* reaction ZrHF(g) + e⁻ → ZrH⁺(g) + F⁻(g) + e⁻: CCSD(T)//ωB97X-D3(BJ) (remark: not checked against measurements) thermochemical threshold E$_{th}$(0 K) 10.09 eV
* gas-phase dissociative electron attachment e⁻ + Ge(NMe2)4 → Ge(NMe2)3 + NMe2⁻: B2GP-PLYP-D3(BJ)//ωB97X-D3(BJ) (remark: not checked against measurements) thermochemical threshold E$_{th}$(0 K) 2.69 eV
* gas-phase dissociative ionization e⁻ + HfCl(NMe2)2 → HfCl(NMe2)⁺ + NMe2 + 2 e⁻: ωB97M-V//ωB97X-D3(BJ) (remark: not checked against measurements) thermochemical threshold E$_{th}$(0 K) 10.43 eV
* gas-phase ion-pair formation e⁻ + Ru(allyl)Br(CO)3 → Ru(allyl)(CO)3⁺ + Br⁻ + e⁻: PBE0-D3(BJ)//ωB97X-D3(BJ) (remark: not checked against measurements) thermochemical threshold E$_{th}$(0 K) 6.49 eV
* gas-phase dissociative ionization e⁻ + SnH2Ph → SnHPh + H⁺ + 2 e⁻: CCSD(T)//ωB97X-D3(BJ) (remark: not checked against measurements) thermochemical threshold E$_{th}$(0 K) 15.49 eV
* gas-phase dissociative electron attachment e⁻ + ZnMe(OSiMe3) → ZnMe⁻ + OSiMe3: ωB97M-V//ωB97X-D3(BJ) (remark: not checked against measurements) thermochemical threshold E$_{th}$(0 K) 3.79 eV
* gas-phase ion-pair formation e⁻ + 2-C4F8 → CF3CFCCF3⁺ (rearranged) + F⁻ + e⁻, parent molecule: (E)-octafluoro-2-butene: PBE0-D3(BJ)//ωB97X-D3(BJ) (remark: not checked against measurements) thermochemical threshold E$_{th}$(0 K) 9.83 eV
* the gas-phase dissociative electron attachment e⁻ + TaOCl3 → TaOCl2⁻ + Cl: CCSD(T)//ωB97X-D3(BJ) (remark: not checked against measurements) thermochemical threshold E$_{th}$(0 K) 2.82 eV
* reaction CHFCl(g) + e⁻ → CHCl⁺(g) + F⁻(g) + e⁻: ωB97M-V//ωB97X-D3(BJ) (remark: not checked against measurements) thermochemical threshold E$_{th}$(0 K) 10.61 eV
* gas-phase dissociative electron attachment e⁻ + Ti(NMe2)4 → Ti(NMe2)3⁻ + NMe2: PBE0-D3(BJ)//ωB97X-D3(BJ) (remark: not checked against measurements; a ground state's spin is unsure) thermochemical threshold E$_{th}$(0 K) 3.18 eV
* gas-phase dissociative electron attachment e⁻ + W(iPr)Cl5 → W(iPr)Cl4⁻ + Cl: r2SCAN-D4//ωB97X-D3(BJ) (remark: not checked against measurements) thermochemical threshold E$_{th}$(0 K) -0.50 eV
* the gas-phase ion-pair formation e⁻ + HfI3 → HfI2⁺ + I⁻ + e⁻: CCSD(T)//ωB97X-D3(BJ) (remark: not checked against measurements) thermochemical threshold E$_{th}$(0 K) 7.96 eV
* gas-phase dissociative ionization e⁻ + Si(O)MeCl → Si(O)Me⁺ + Cl + 2 e⁻: PBE0-D3(BJ)//ωB97X-D3(BJ) (remark: not checked against measurements) thermochemical threshold E$_{th}$(0 K) 12.76 eV
* electron-attachment-induced SH loss from gas-phase Sn(SH)$_{2}$ giving Sn(SH)⁻: ωB97M-V//ωB97X-D3(BJ) (remark: not checked against measurements) thermochemical threshold E$_{th}$(0 K) 1.96 eV
* dissociative ionization of gaseous CoBr$_{2}$ into CoBr + Br⁺ + 2 e⁻ by electron impact: B2GP-PLYP-D3(BJ)//ωB97X-D3(BJ) (remark: not checked against measurements; spin-contaminated; an electronic state is unsure) thermochemical threshold E$_{th}$(0 K) 15.72 eV
* BiF⁺ formation from gas-phase BiF$_{2}$ (e⁻ + BiF$_{2}$ → BiF⁺ + F + 2e⁻): PBE0-D3(BJ)//ωB97X-D3(BJ) (remark: not checked against measurements) thermochemical threshold E$_{th}$(0 K) 12.14 eV
* gas-phase DEA reaction SeO$_{2}$F$_{2}$ + e⁻ → SeO$_{2}$F⁻ + F: B2GP-PLYP-D3(BJ)//ωB97X-D3(BJ) (remark: not checked against measurements) thermochemical threshold E$_{th}$(0 K) -1.10 eV
* the gas-phase ion-pair formation e⁻ + GaMeCl2 → GaCl2⁻ + CH3⁺ + e⁻: r2SCAN-D4//ωB97X-D3(BJ) (remark: not checked against measurements) thermochemical threshold E$_{th}$(0 K) 10.17 eV
* gas-phase dissociative ionization e⁻ + tBuCl → tBu⁺ + Cl + 2 e⁻, parent molecule: tert-butyl chloride: CCSD(T)//ωB97X-D3(BJ) thermochemical threshold E$_{th}$(0 K) 10.42 eV
* the gas-phase dissociative ionization e⁻ + ZnCl2(AsH3) → ZnCl2 + AsH3⁺ + 2 e⁻: PBE0-D3(BJ)//ωB97X-D3(BJ) (remark: not checked against measurements) thermochemical threshold E$_{th}$(0 K) 10.04 eV
* gas-phase dissociative electron attachment e⁻ + AcOnBu → CH3C(O)OCH2 + nPr⁻, parent molecule: butyl acetate: r2SCAN-D4//ωB97X-D3(BJ) (remark: not checked against measurements; a structure keeps a stray imaginary mode) thermochemical threshold E$_{th}$(0 K) 3.56 eV
* gas-phase dissociative electron attachment e⁻ + SiF3(OiPr) → SiF2(OiPr)⁻ + F: B2GP-PLYP-D3(BJ)//ωB97X-D3(BJ) (remark: not checked against measurements) thermochemical threshold E$_{th}$(0 K) 5.03 eV
* gas-phase dissociative electron attachment e⁻ + Ni(MeCp)H → NiH⁻ + MeCp: r2SCAN-D4//ωB97X-D3(BJ) (remark: not checked against measurements; a ground state's spin is unsure) thermochemical threshold E$_{th}$(0 K) 2.42 eV
* the gas-phase dissociative electron attachment e⁻ + InS → In⁻ + S: B2GP-PLYP-D3(BJ)//ωB97X-D3(BJ) (remark: not checked against measurements; an atom's spin-orbit lowering may be too small) thermochemical threshold E$_{th}$(0 K) 2.81 eV
* the gas-phase dissociative electron attachment e⁻ + MoOCl(NMe2) → MoCl(NMe2) + O⁻: CCSD(T)//ωB97X-D3(BJ) (remark: not checked against measurements; some of this molecule's thresholds have a large triples correction; a ground state's spin is unsure) thermochemical threshold E$_{th}$(0 K) 5.21 eV
* gas-phase dissociative electron attachment e⁻ + IrH(chd) → Ir(chd)⁻ + H, chd: 1,3-cyclohexadiene: ωB97M-V//ωB97X-D3(BJ) (remark: not checked against measurements) thermochemical threshold E$_{th}$(0 K) 3.12 eV
* gas-phase ion-pair formation e⁻ + Mo(NCMe)2 → Mo(NCMe)⁻ + MeCN⁺ + e⁻, NCMe: acetonitrile: B2GP-PLYP-D3(BJ)//ωB97X-D3(BJ) (remark: not checked against measurements; a ground state's spin is unsure) thermochemical threshold E$_{th}$(0 K) 11.95 eV
* dissociative ionization of gaseous SnBr$_{4}$ into SnBr$_{3}$ + Br⁺ + 2 e⁻ by electron impact: r2SCAN-D4//ωB97X-D3(BJ) (remark: not checked against measurements) thermochemical threshold E$_{th}$(0 K) 14.70 eV
* reaction P(SH)$_{2}$(g) + e⁻ → P(SH)⁺(g) + SH⁻(g) + e⁻: ωB97M-V//ωB97X-D3(BJ) (remark: not checked against measurements) thermochemical threshold E$_{th}$(0 K) 8.70 eV
* the gas-phase ion-pair formation e⁻ + Mo(CO)(PH3) → Mo(CO)⁻ + PH3⁺ + e⁻: ωB97M-V//ωB97X-D3(BJ) (remark: not checked against measurements; a ground state's spin is unsure; spin-contaminated; the neutral has a lower form) thermochemical threshold E$_{th}$(0 K) 9.99 eV
* gas-phase dissociative electron attachment e⁻ + SnMe(NMe2) → Sn(NMe2)⁻ + CH3: ωB97M-V//ωB97X-D3(BJ) (remark: not checked against measurements) thermochemical threshold E$_{th}$(0 K) 1.84 eV
* dissociative ionization of gaseous SeH(SH) into Se(SH) + H⁺ + 2 e⁻ by electron impact: B2GP-PLYP-D3(BJ)//ωB97X-D3(BJ) (remark: not checked against measurements) thermochemical threshold E$_{th}$(0 K) 16.32 eV